* PdHg (P213): r2SCAN+SOC (remark: doubtful: it includes the strain energy of another functional's geometry) enthalpy of formation -0.2 eV atom⁻¹; vs experiment: PdHg (P4/mmm): formation enthalpy = -11.3 kcal/mol
* AlZr6N (R-3, #148): r²SCAN enthalpy of formation -0.6 eV atom⁻¹
* Al2In3P3Sb2 (R3m, #160): r²SCAN enthalpy of formation -0.3 eV atom⁻¹
* HfZrCu3 (Cmcm): vdW-DF3-opt2 (remark: doubtful: it includes the strain energy of another functional's geometry) enthalpy of formation -0.2 eV atom⁻¹
* CaSrAs2P4 (P1, #1): r2SCAN+D3(BJ) (remark: doubtful: it includes the strain energy of another functional's geometry) enthalpy of formation -0.7 eV atom⁻¹
* CoAlIr4Pt6 (Amm2, #38): N12 (remark: not the ground state) enthalpy of formation -0.1 eV atom⁻¹
* Li3Co2Ti2Hf (Ama2, #40): GGA-PBEsol enthalpy of formation 0.0 eV atom⁻¹
* Ga4YMg2 (C2/c, #15): PET-OMat-S (machine-learned potential) enthalpy of formation -0.3 eV atom⁻¹
* post-perovskite calcium stannate: WC enthalpy of formation -2.4 eV atom⁻¹
* Co7Nb2 (C2/m, #12): HSE06 (remark: doubtful: it includes the strain energy of another functional's geometry) enthalpy of formation 0.0 eV atom⁻¹
* Cs2Se (cesium selenide) (Fdd2, #43): HSE06 (remark: doubtful: it includes the strain energy of another functional's geometry) enthalpy of formation -1.1 eV atom⁻¹
* RhLaGe2 (Cmcm, #63): PET-MAD-S 1.6 (machine-learned potential) enthalpy of formation -0.9 eV atom⁻¹
* Zr2La2GeO9 (C2/m, #12): SevenNet-0 (machine-learned potential) enthalpy of formation -3.1 eV atom⁻¹
* Au2Cu2Al3InTe8 (C2): r²SCAN enthalpy of formation -0.4 eV atom⁻¹
* K2AgAuTe2 (P-6m2): r²SCAN enthalpy of formation -0.8 eV atom⁻¹
* CdAg2SiSe2Te2 (Fmm2, #42): HSE06 enthalpy of formation -0.4 eV atom⁻¹
* Bi2Ti (Fddd, #70): r2SCAN+D3(BJ)-ATM enthalpy of formation -0.2 eV atom⁻¹
* Au2SnF8 (P-1, #2): r2SCAN+D3(BJ)-ATM enthalpy of formation -1.8 eV atom⁻¹
* Au8Al (I4/mmm): BEEF-vdW (remark: doubtful: it includes the strain energy of another functional's geometry) enthalpy of formation 0.0 eV atom⁻¹
* SrMnZrN3 (P21/m): MACE-MPA-0 (machine-learned potential) enthalpy of formation -1.0 eV atom⁻¹
* Cu4Ag5 (I4/mmm, #139): r²SCAN enthalpy of formation 0.0 eV atom⁻¹
* CaSr3Ba4Te8 (R-3m, #166): vdW-DF (remark: doubtful: it includes the strain energy of another functional's geometry) enthalpy of formation -2.0 eV atom⁻¹
* Mg2C3 (magnesium sesquicarbide) (C2/m, #12): r2SCAN+rVV10 (remark: doubtful: it includes the strain energy of another functional's geometry) enthalpy of formation 0.1 eV atom⁻¹; vs experiment: Mg2C3 (Pnnm): formation enthalpy = 79.5 kJ/mol (298 K)
* Cu4Pt2La3 (C2/m, #12): WC enthalpy of formation -0.5 eV atom⁻¹
* Au5Zn2 (C2/c): PET-OMAD-S (machine-learned potential) enthalpy of formation -0.2 eV atom⁻¹
* PdSr3Ba (I4mm, #107): optPBE-vdW (remark: doubtful: it includes the strain energy of another functional's geometry) enthalpy of formation -0.3 eV atom⁻¹
* HfCu2Se3 (P21/m, #11): MACE-MPA-0+D3(BJ) (machine-learned potential) enthalpy of formation -0.7 eV atom⁻¹
* AlCu2Co (C2/m, #12): HSE06 (remark: doubtful: it includes the strain energy of another functional's geometry) enthalpy of formation -0.1 eV atom⁻¹
* Sc2GaF9 (P-3m1): HSE06 (remark: doubtful: it includes the strain energy of another functional's geometry) enthalpy of formation -3.7 eV atom⁻¹
* ZnPd5 (P-62m, #189): GGA-PBEsol enthalpy of formation -0.2 eV atom⁻¹
* Ag4Zn4AlGa3Te12 (P1): LDA (remark: doubtful: it includes the strain energy of another functional's geometry) enthalpy of formation -0.2 eV atom⁻¹
* ZnNiPdSr (R3m, #160): LDA (remark: doubtful: it includes the strain energy of another functional's geometry) enthalpy of formation -0.3 eV atom⁻¹